Calculated properties

ordered NaLuSe0.25S1.75 (R3m) / N12 (remark: doubtful: it includes the strain energy of another functional's geometry) / energy of mixing from NaLuSe2 and NaLuS2 in the R-3m structure 4.446 meV/atom
ZrPtIn5 (P4/mmm), substitutional aluminum on the indium site (Al_{In}) (11-fold site), on 1 of 20 sublattice sites / rMS-RPBEl / density of states within about 0.4 eV of the Fermi level 0.429 states/eV per atom
Pd2InO4 (I4_1/a), neutral palladium vacancy (V_{Pd}), 28-atom cell, chemical potentials of the pure elements / PBEsol / formation energy 3.91 eV
Nb4Au(100) (C2/m), film thickness 6.7 Å / r2SCAN / surface energy 3.28 J/m²